Calculated properties

Q: What does HSE06 give for a (110) slab of WRh8 (~11 Å thick ({100} of the parent cubic lattice))?
A: The density of states within about 0.2 eV of the Fermi level is 0.849 states/eV per atom.

Task: estimate the PBEsol result for TaNb2Si2Ge4 (P1).
Answer: longitudinal speed of sound in a polycrystal 6.301 km/s, transverse speed of sound in a polycrystal 3.855 km/s and elastic Debye temperature 509.9 K